DFT (r2SCAN) gives Sn3GeO8 (Immm) a wavenumber of the most intense infrared band of 455 1/cm, an integrated IR intensity (strongest peak) of 3065 km/mol, a total infrared intensity of 9358 km/mol and a highest infrared-active longitudinal optical mode frequency of 790 1/cm.
r2SCAN+SOC predicts that electron carriers in NaSmS2 (R-3m) has a peak thermoelectric power factor per relaxation time at 300 K of 12 ×10¹⁰ W/(m K² s), a peak thermoelectric power factor per relaxation time at 600 K of 33 ×10¹⁰ W/(m K² s) and a peak thermoelectric power factor per relaxation time at 900 K of 60 ×10¹⁰ W/(m K² s).
DFT (r2SCAN) predicts that BaSnTeO6 (P312) (at 600 K) has a median mean free path of heat-carrying phonons of 13 nm, a v_median of heat-carrying phonons of 2.5 km s⁻¹ and a thermal-conductivity-weighted median phonon lifetime of 5.6 ps.
HSE06+SOC predicts that electron carriers in Pd5ZnSe (P4/mmm) has a thermopower S with 1e+18 carriers/cm³ at 600 K of 24 μV K⁻¹, a thermopower S with 1e+19 carriers/cm³ at 600 K of 24 μV K⁻¹, a thermopower S with 1e+20 carriers/cm³ at 600 K of 24 μV K⁻¹ and a thermopower S with 1e+21 carriers/cm³ at 600 K of 23 μV K⁻¹.
DFT (r2SCAN) gives LaMg2Ni9 (R-3m) a max. phonon frequency of 329 1/cm, a mean phonon frequency of 185 1/cm, a Debye temperature Θ_D based on the mean phonon frequency ⟨ω⟩ of 355 K, a width of the largest phonon bandgap of 0 1/cm, a ZPVE of 34.4 meV per atom and a specific heat capacity at constant volume c_V (T = 298 K) of 0.389 J/g·K.
DFT (r2SCAN) predicts that ZnGa2Se2S2 (C2) has an optical dielectric constant of 6.11, an ε_ionic of 3.11, a RI of 2.47, a linear birefringence of 0.012, a reflectance in the transparent region below the gap of 0.180 and an optical polarizability of 23.8 Å³ per formula unit.
r2SCAN+rVV10 gives BeCdSn2As4 (I-4) (remark: without LO-TO splitting) a highest optical phonon frequency at Γ of 484 1/cm.
DFT (r2SCAN) gives AlCmO3 (R-3c) (at 600 K) an a-axis phonon thermal conductivity κ_ph of 3.2 W m⁻¹ K⁻¹, a κ_lat (b axis) of 3.2 W m⁻¹ K⁻¹ and a lattice thermal conductivity κ_l in the c direction of 4.3 W m⁻¹ K⁻¹.
DFT (r2SCAN) gives CuMnSnS4 (Imma) (remark: without LO-TO splitting) a highest optical phonon frequency at Γ of 362 1/cm.
r2SCAN+U and HSE06 gives BaNiRu2O8 (C2/m) (remark: has imaginary modes) an optical dielectric constant of 4.05, a RI of 2.01, a linear birefringence of 0.156, a reflectance in the transparent region below the gap of 0.113, an optical polarizability of 22.3 Å³ per formula unit and a highest infrared-active longitudinal optical mode frequency of 878 1/cm.
r2SCAN+SOC gives p-type transport in ScInO3 (R-3) a thermopower S with 1e+18 carriers/cm³ at 600 K of 855 μV K⁻¹, a thermopower S with 1e+19 carriers/cm³ at 600 K of 656 μV K⁻¹, a thermopower S with 1e+20 carriers/cm³ at 600 K of 458 μV K⁻¹ and a thermopower S with 1e+21 carriers/cm³ at 600 K of 261 μV K⁻¹.
DFT (r2SCAN) gives zirconium germanate (ZrGeO4) (I4_1/a) a thermal expansion coefficient along the a axis at 300 K of 3.5 10⁻⁶/K, a linear thermal expansion coefficient α_b at 300 K of 3.5 10⁻⁶/K and a linear thermal expansion coefficient along the c axis at 300 K of 7.6 10⁻⁶/K.